| formula | space group | case | functional | remark | result |
|---|---|---|---|---|---|
| outward diffusion of H at the stepped Ru(10-15) surface | - | 1.0 H atoms/nm², from its most stable site up to 2.15 Å deep to that on the surface | RPBE on rescaled rev-vdW-DF2 geometries | - | overall barrier (without zero-point energy) 0.25 eV |
| orthorhombic Ni2Si | Pnma, No. 62 | (011) surface plane, outer planes as cut: Si2/Ni2/Ni2/Ni2 at depths of 0.0/0.2/1.0/1.4 Å, axes: 5.0 × 3.7 × 7.0 Å | optB88-vdW//rev-vdW-DF2 | not checked against measurements | surface energy 2.18 J/m2 |
| amorphous oxide with a metal composition of In:Ga:Zn = 5:1:6 | - | O atom (bonded to 3 In at 2.10 to 2.17 Å), defect-free quenched configuration #4 | r2SCAN meta-GGA | such values missed their lab check; a learned potential made the glass | quadrupole coupling C_Q of ¹⁷O 3.46 MHz; field-gradient asymmetry η 0.56 |
| dissociation step *Ir(CH2CHCH2)2(CH2CHCH) → *Ir(CH2CHCH2)2 + *CH2CHCH on the (110) facet of IrAl terminated by both Al and Ir | - | - | rev-vdW-DF2 | this method puts whole depositions too far uphill; a bond is so stretched that an adsorbate may be little more than its pieces | reaction energy (each species adsorbed separately) 0.11 eV |